Computed values

CoPt3Cu4 (P-1, no. 2)
functional: WC
density of states within about 0.4 eV of the Fermi level: 0.734 states/eV per atom
spin polarisation near the Fermi level: -41.96 %
largest spin moment on one atom: 1.739 μB

Ta3W2Mo4 (P-3m1, no. 164), Mn(Ta) (14-fold site), 1/12 substitution
functional: hybrid DFT (HSE06)
density of states within about 0.4 eV of the Fermi level: 0.374 states/eV per atom

K4H3F (I4/mmm), (100) surface, 13.7 Å film
functional: hybrid DFT (HSE06)
surface energy: 0.15 J/m2

Zr8Cu (I4/mmm), (100) surface, 14.2 Å film
functional: DFT (PBEsol)
density of states within about 0.2 eV of the Fermi level: 1.309 states/eV per atom

AlB2 (P6/mmm), (10-11) surface, 10.2 Å film
functional: DFT (PBEsol)
work function: 4.36 eV

Sc2Ag2CrW3O16 (P-4m2)
functional: MS0
hole mass (harmonic mean over directions): 2.195 m_e

YNiGa2 (Cmcm, no. 63)
functional: DFT (LDA)
density of states within about 0.4 eV of the Fermi level: 0.444 states/eV per atom

In5AlAs6 (P31m, no. 157), neutral Va(As) (site 3 of 3), 36-atom supercell, referenced to the pure elements
functional: DFT (r2SCAN)
remark: doubtful
formation energy: 2.77 eV

Li2Sn2Se3 (P-1, no. 2), Mg(Li), 1/10 substitution
functional: hybrid DFT (HSE06)
computed gap between filled and empty levels: 0.000 eV

HoFe3C2 (P6/mmm, no. 191)
functional: DFT (PBEsol)
volume: 9.9 Å³/atom

Cr3GaHfSe8 (R3m, no. 160), neutral F(i), 26-atom supercell, referenced to the pure elements
functional: r2SCAN+rVV10
formation energy: -1.19 eV

BaAu2GaGe (I-4m2, no. 119), In(Ga), 20% In doping
functional: DFT (r2SCAN)
density of states within about 0.4 eV of the Fermi level: 0.454 states/eV per atom

SrNiCu2 (R3m, no. 160), neutral C(i), 32-site supercell
functional: DFT (r2SCAN)
density of states within about 0.4 eV of the Fermi level: 0.500 states/eV per atom

Pt2Co3Rh5Ni6 (Fmm2, no. 42)
functional: r2SCAN+rVV10
remark: doubtful: it includes the strain energy of another functional's geometry
formation energy: 0.01 eV/atom

NiPt3Cu12 (Im-3m)
functional: DFT (LDA)
density of states within about 0.4 eV of the Fermi level: 0.551 states/eV per atom

Ti2Ni2Cu2InAl (P-4m2, no. 115), Ta(Ti) (14-fold site), 1/8 substitution
functional: r2SCAN+SOC
density of states within about 0.4 eV of the Fermi level: 0.439 states/eV per atom